compound	space group	system	functional	remark	result
GaP	F-43m	In on Ga's site at the Ga core of the 30° Shockley partial, Burgers vector 1/6⟨112⟩, line along ⟨110⟩, glide plane (111), core structure: glide set, with its core atoms paired along the line, one defect per 15.4 Å of line	HSE06 on r2SCAN geometries	the same calculation in r2SCAN missed its lab check in Si	binding energy to the dislocation in charge state 0 (positive = attractive) 0.23 eV
low-density amorphous InGaZnO4 (5.24 g/cm³)	-	In atom (with a share of the trapped electrons; neighbours O at 2.10, 2.17, 2.20, 2.24 and 2.32 Å; nearest metal In at 2.86 Å; 1.98 Å from the defect) at an O vacancy with one H 2.6 Å away (charge -1; as H on metal; the missing O was bonded to 2 In and 2 Zn; the metals nearest to the vacant site are In at 1.6 Å, In at 2.0 Å, Zn at 2.2 Å, Zn at 2.3 Å and Ga at 3.4 Å)	HSE06 on r2SCAN geometries	such values missed their lab check, which had only other elements; a learned potential made the glass; metals trap two of the electrons, and in HSE06 such forms are almost never as stable as charge +1	quadrupole coupling constant C_Q of ¹¹⁵In 191 MHz; electric field gradient asymmetry parameter 0.70
post-abstraction complex for Hf(CH3O)4 + O → Hf(CH3O)3(HCHO) + OH (gas phase)	-	triplet	PBE0-D3(BJ)//ωB97X-D3(BJ)	not checked against measurements	relative enthalpy at 298 K (vs. separated reactants) -113.1 kJ/mol
monoclinic HfO2	-	defect pair of Mg on the Hf site and Nb on the Hf site, charge -2, spin 1/2, about C1 symmetry, nucleus: Hf with 7 O at 1.99 to 2.28 Å, 3.38 Å from the atom with the most spin	HSE06 hybrid DFT	hardly checked against measurements for such a metal; the isotropic part lacks core polarization	A_iso(¹⁷⁷Hf) 28.1 MHz; ¹⁷⁷Hf dipolar HFC A_dip (A∥ = A_iso + 2A_dip) 0.63 MHz
gaseous InMe2(NHMe)	-	name: dimethyl(methylamido)indium	binary-encounter-Bethe (BEB) theory on G0W0 levels//ωB97X-D3(BJ)	not checked against measurements	total electron ionization cross section at 10 eV 0.391 Å²; total electron ionization cross section at 12 eV 1.23 Å²; total electron ionization cross section at 15 eV 2.99 Å²; total electron ionization cross section at 20 eV 6.79 Å²; total electron ionization cross section at 30 eV 12.1 Å²; total electron ionization cross section at 50 eV 16.4 Å²
MoC	P-6m2, hexagonal	Cd diffusing by the vacancy mechanism, on Mo's site, paired with a vacancy of Mo	PBEsol on r2SCAN geometries	the same calculation in r2SCAN missed its lab check	E_a for diffusion at constant c_v 2.85 eV
(2×1)-reconstructed Si0.5Ge0.5(100) surface with each dimer atom terminated by one hydrogen atom	-	etch step (*Ge)2(*SiH)Ge• + SF4(g) → (*Ge)2(*SiH)GeF + SF3(g) (the dangling bond taking F from SF4), 1.22 nm² cell	transition-state theory on HSE06-D3(BJ)//r2SCAN+rVV10 with a ωB97M-V cluster correction	r2SCAN+rVV10 missed its lab check on barriers; one random arrangement of the alloy; semilocal DFT tends to lower or remove radicals' barriers	decadic logarithm of the barrier-crossing frequency per vacant site in s⁻¹ from the gas at 1 Torr and 25 °C -4.5; decadic logarithm of the barrier-crossing frequency per vacant site in s⁻¹ from the gas at 1 Torr and 250 °C -1.8; decadic logarithm of the barrier-crossing frequency per vacant site in s⁻¹ from the gas at 1 Torr and 600 °C -0.1; log₁₀[k(25 °C)/s⁻¹] for reaction from the adsorbed complex 4.4; log₁₀[k(250 °C)/s⁻¹] for reaction from the adsorbed complex 8.1
Si(100)-(2×1) with two H atoms per dimer, one at each end	-	surface Si atom (bonded to 4 Si, and to Cu of the adsorbate; 1.1 Å below the adsorbate-free surface's top heavy atom) beside the adsorbed product of the step Si-H* + Cu(dmap)2 → Si-Cu(dmap)* + Hdmap (dmap = 1-dimethylamino-2-propoxo), coverage 0.85 per nm²	HSE06 ΔSCF on r2SCAN+rVV10 geometries	its lab check passed, but had no case like this; the product may have lower forms	binding energy E_b of the silicon 2p3/2 level with respect to the vacuum level of the surface without adsorbates (calibrated to one measured line) 104.13 eV; Si 2p3/2 CLS relative to the substrate component 0.22 eV
second transition state in the aqueous cleavage of the Si-N bond of Si(OSiH3)3-NHSiH3 (a cluster model of silicon oxynitride) by H2PO4⁻	-	3 further explicit waters, etchant at 1 mol/L, associative path; at this point: 2 H transfers	ωB97M-V/SMD//B3LYP-D4	-	Si-N Wiberg bond order (bond to the leaving group) 0.61; q_IAO(central Si) 1.82 e; charge of the departing N atom in the intrinsic atomic orbital basis -1.07 e
O-vacancy–2H complex near the interface of an Al2O3 overlayer on Ge(001)	-	0.4 Å into the amorphous Al2O3 from interface 1, the upper (001) face of Ge against Al2O3	HISS	one site in one model; the passivant doesn't stay bonded at the defect; not checked against measurements	ΔE_pass (molecular H2 reference, E_F at Ge midgap, negative if exothermic) -1.22 eV
bare RuO2(110)	-	ordered monolayer of the alcohol C4H10O (R-OH → RO* + H*, R = butyl, H* on a surface anion), 2.55 molecules per nm², 1 per cell	rev-vdW-DF2	not checked against measurements; r2SCAN+rVV10's magnetism here may be an artefact; without spin, though the layer may be magnetic	energy of reaction per attached molecule starting from the unfunctionalised substrate and the gas (negative if downhill) -2.21 eV; reaction energy per unit area relative to the uncoated surface and gas-phase molecules (negative = favorable) -5.6 eV/nm²
theta-Al2O3	-	defect pair of an Al vacancy and a H interstitial defect, charge -1, spin 1/2, on the Al site with 4 O at a mean 1.77 Å, about Cs symmetry, nucleus: H with 1 O at 0.97 Å, part of the defect, 6.23 Å from the atom with the most spin	r2SCAN on HSE06 geometries	-	A_iso(¹H) -0.02 MHz; axial component b of the ¹H hyperfine tensor (with A∥ = a + 2b) 0.31 MHz; net spin within the atom's Voronoi cell 0.000 electrons
Sn on Si's site near the interface of pseudomorphic Si0.75Ge0.25 on Si(001)	-	2.0 Å into the Si from interface 1, at a site bonded to 4 Si, Fermi level at the VBM of Si0.75Ge0.25, against grey Sn and Si	HSE06 hybrid DFT	one site in one model; a hybrid's energy for a metal is a doubtful reference; not checked against measurements	formation energy, charge state 0 0.59 eV
C	Fd-3m, cubic	defect pair of a substitutional Mg atom and the vacancy, charge -2, spin 1, about D3d symmetry, nucleus: C with 3 C at 1.50 Å and 1 Mg at 2.07 Å, with the most spin, mean of 6 alike	DD-PBE0 on HSE06 geometries	-	isotropic ¹³C hyperfine coupling constant 45.4 MHz; anisotropic ¹³C HFC A_aniso (A∥ = A_iso + 2A_aniso) 14.3 MHz; net spin within the atom's Voronoi cell 0.247 electrons
interstitial oxygen near the interface between amorphous Al2O3 and the underlying amorphous SiO2	-	3.4 Å into the amorphous Al2O3 from interface 1, bonded to 1 O + 1 Si at charge +1, bonded to 2 Si at charge -2	r2SCAN meta-GGA	one site in one model; includes a wider rearrangement of the stack; the defect moves or rebonds away from this site; not converged with the cell's size; an unsure charge correction; the same calculation in HSE06 missed its lab check	trap energy E_T − E_V for the 0/-2 transition, with respect to the a-Al2O3 valence band 0.57 eV
ruthenium deposition on the (10-11) face of ruthenium by thermal ALD with successive exposures to Ru(2,4-dimethylpentadienyl)(EtCp) and HCOOH	-	doses: 10 Pa for 2 s then 100 Pa for 10 s, with 5 s purges, dmpd: 2,4-dimethylpentadienyl	a mean-field microkinetic model on rev-vdW-DF2 (worse than guessing on published processes)	this model missed its lab check; the model has no sink for the precursor's carbon, so any that stays limits growth; self-limited growth, with solid C favoured	net Ru loading per cycle at T = 300 °C 0.26 atoms/nm²
c-BN	-	Cl on the N site, neutral	HSE06 (partly with r2SCAN force constants) + T-matrix and Boltzmann transport	the same calculation in r2SCAN missed its lab check; from a small supercell, whose images affect the defect strongly	lattice thermal conductivity at 300 K for a defect concentration of 1 × 10¹⁷ cm⁻³ 902 W/mK; κ_lat(300 K) at a defect concentration of 1×10¹⁸ cm⁻³ 877 W/mK; phonon thermal conductivity at 300 K and a defect density of 1 × 10¹⁹ cm⁻³ 722 W/mK; κ_latt(300 K) at a defect concentration of 1×10²⁰ cm⁻³ 391 W/mK; k_L (300 K, defect conc. 1e21 cm⁻³) 163 W/mK
RuAl	Pm-3m, cubic	Ga on the Ru site, rich limits set by the pure elements or spontaneous vacancies, ignoring other compounds	r2SCAN meta-GGA	not checked against measurements	solution energy of Ga under Ru-rich conditions, relative to bulk Ga 0.31 eV; solution energy of Ga under Al-rich conditions, relative to bulk Ga -1.11 eV
W segregated at the Σ3 (111)[1-10] symmetric tilt grain boundary in fcc Ir	-	substituting for Ir 2.2 Å from the boundary plane, one solute atom per 0.77 nm²	r2SCAN meta-GGA	this method missed its lab check	impurity segregation energy with respect to the substitutional position in bulk Ir (negative = attractive) -0.08 eV
one Cl atom replacing one O atom in amorphous In-Ga oxide (In:Ga atomic ratio 2:1)	-	-	r2SCAN meta-GGA	a learned potential made the glass; not checked against measurements; a lower hop is often missed; one hop doesn't show how mobile it is	σ(E_m,min) over sites, Cl single hop, q = +1 0.66 eV
orthorhombic-phase (100) Hf0.5Zr0.5O2 on top of a-SiO2	-	O atom (bonded to 2 Hf at 2.00 to 2.26 Å and 2 Zr at 2.22 to 2.28 Å; 3.2 Å from the defect's centre; 2.4 Å into the orthorhombic Hf0.5Zr0.5O2 from the interface) at an O vacancy with added F (charge +1; 0.4 Å into the orthorhombic Hf0.5Zr0.5O2 from the interface) in a stack	PBEsol ΔSCF on HSE06 geometries	atoms' shifts narrowly missed their lab check; one small model of the interface; the alloy is an ordered stand-in	chemical shift of the O 1s line relative to its mean in defect-free orthorhombic Hf0.5Zr0.5O2 0.63 eV; initial-state part of the O 1s CLS referenced to the defect-free o-Hf0.5Zr0.5O2 mean line 0.52 eV; final-state contribution to the O 1s core-level shift relative to the average line inside defect-free orthorhombic Hf0.5Zr0.5O2 0.11 eV
cubic Y2O3	-	defect pair of Hf on the Y site and an O vacancy, in its lowest form at each charge	r2SCAN meta-GGA	not checked against measurements	relaxation volume (charge state +1, electron reservoir at the VBM) -6.5 Å3; V_rel (q = +1, E_F = CBM) -2.1 Å3; minimum dE_f/dε over defect orientations for biaxial tensile strain in the (001) plane, q = +1, E_F at the VBM 55 meV/%; maximum dE_f/dε over defect orientations for biaxial tensile strain in the (001) plane, q = +1, E_F at the VBM 66 meV/%; strain derivative of the defect formation energy for uniaxial stress along [110] (tensile strain positive), charge state +1, E_F at the VBM, minimum over defect orientations 1 meV/%; formation energy change per unit tensile strain under [110] uniaxial stress, highest value over orientations, q = +1, E_F at the valence band maximum 43 meV/%
amorphous In-Ga-Zn oxide (In:Ga:Zn = 3:2:1)	-	Ga atom (bonded to 4 O; 3.01 Å from the defect) at an O vacancy with one H 2.4 Å away (charge -1; as H on metal; the missing O was bonded to 1 In, 1 Ga and 2 Zn; the metals nearest to the vacant site are In at 1.7 Å, In at 1.9 Å, Ga at 2.5 Å, In at 2.5 Å and In at 3.4 Å)	LAK on r2SCAN geometries	such values missed their lab check; a learned potential made the glass; it may ionize in a larger cell; metals trap two of the electrons, and in HSE06 such forms are almost never as stable as charge +1	gallium-71 quadrupolar coupling C_Q 15.0 MHz
an α-In2Se3-type monolayer of GaInSe3 (Se-Ga-Se-In-Se from the bottom)	-	the polar form is the one with its fourfold metal below, uniform polarization reversal at fixed lattice, starting with the fourfold metal below and sixfold above, s is the path length over all atoms	r2SCAN+rVV10	not checked against measurements	energy relative to the start at s = 0.33 Å 10.4 meV per 5-atom cell; energy relative to the start at s = 0.67 Å 37.3 meV per 5-atom cell; energy relative to the start at s = 1 Å 76.3 meV per 5-atom cell; energy relative to the start at s = 1.34 Å 124.6 meV per 5-atom cell; energy relative to the start at s = 1.68 Å 183.3 meV per 5-atom cell; energy relative to the start at s = 1.97 Å 237.2 meV per 5-atom cell
Cr at the Σ3 (111)[1-10] symmetric tilt grain boundary in bcc Mo	-	one solute atom per 0.69 nm²	RPBE	only its sign in r2SCAN was checked against measurements	solute-induced change in the work of separation per solute atom in the Rice-Wang model, lowest-energy site on either fracture surface (negative = embrittling) 0.52 eV
α-Ga2O3 (R-3c) doped with Ti on 1.56% of the Ga sites (6.5×10²⁰ cm⁻³)	-	periodic array of neutral dopants, at the undoped r2SCAN lattice, site symmetry 1, no spin-orbit coupling	r2SCAN meta-GGA	the same calculation in HSE06 missed its lab check; another form is close in energy, and other methods may prefer it; dopant states pin the Fermi level, so the carrier count is an estimate	calculated change in the gap between the host-like VBM and CBM on doping 0.060 eV
IrAl3	P6_3/mmc, hexagonal	Na3As-type structure, in tension along [0001], other stresses relaxed	r2SCAN meta-GGA	-	transverse strain perpendicular to the loading direction and to [2-1-10] at 1% tensile strain -0.1 %; transverse strain perpendicular to the loading direction and to [2-1-10] at 2.5% tensile strain -0.2 %; transverse strain perpendicular to the loading direction and to [2-1-10] at 5% tensile strain -0.5 %; transverse strain perpendicular to the loading direction and to [2-1-10] at 7.5% tensile strain -0.7 %; transverse strain perpendicular to the loading direction and to [2-1-10] at 10% tensile strain -0.9 %; transverse strain perpendicular to the loading direction and to [2-1-10] at 12.5% tensile strain -1.1 %
a shorted capacitor of polar (Pca21) Hf0.5Zr0.5O2 (001) between O-ended RuO2(100) electrodes	-	8 cation planes thick, ordered alloy, rutile RuO2 strained to fit the film, abrupt single-domain model, polarization counted from cubic fluorite, with 1/2 H added for each outermost cation at its top interface, polarized toward the top interface	TASK on r2SCAN+rVV10 geometries	the same calculation in HSE06 missed its lab check; an electrode reconstructed; sensitive to spin	Schottky barrier for electrons Φ_Bn (P away from the contact) 4.17 eV; electron Schottky barrier height with polarization pointing toward the interface 2.66 eV; hole SBH at the interface on the tail side of the polarization vector 1.16 eV; hole injection barrier at the electrode to which the polarization points 2.67 eV
reaction Si(OH)3-SiH(SiH3)2 + HF2⁻ (Si-Si cleavage, aqueous, Si cluster model)	-	3 further explicit waters, etchant at 1 mol/L, associative path	ωB97M-V/SMD//B3LYP-D4	this method missed its lab check	electronic energy of the post-reactive complex measured from the reactants at infinite separation -167.9 kJ/mol
zinc-blende GaAs	F-43m, cubic	Sb on the Ga site, in its lowest form at each charge	HSE06 hybrid DFT	-	relaxation volume (charge state +2, electron reservoir at the VBM) 16.1 Å3; V_rel (q = +2, E_F = CBM) 53.6 Å3; strain derivative of the defect formation energy, dE_f/dε, for biaxial tension in the (001) plane, q = +2, E_F at the VBM -83 meV/%; rate of change of formation energy with axial tensile strain, stress applied along [110] only, charge +2, electron chemical potential at the valence band maximum -41 meV/%
single V adatom on monolayer WSe2	-	-	transition-state theory on HSE06//r2SCAN+rVV10 with r2SCAN+rVV10's prefactor	the same calculation in r2SCAN+rVV10 missed its lab check on barriers	per-path rate constant for hopping in the lowest-barrier direction at 25 °C 9.4e+08 s⁻¹; per-path rate constant for hopping in the lowest-barrier direction at 100 °C 6e+09 s⁻¹; per-path rate constant for hopping in the lowest-barrier direction at 250 °C 5e+10 s⁻¹; per-path rate constant for hopping in the lowest-barrier direction at 400 °C 1.6e+11 s⁻¹
an O vacancy with added H near the interface of HfO2/SiO2 on Si(001) (model 2)	-	1.0 Å into the amorphous SiO2 from interface 1, the upper (001) face of Si against SiO2	HSE06 hybrid DFT	one site in one model; shallow levels aren't counted	q(E_F = E_VBM), Si 1 e; stable charge state at the Si CBM 0.00 e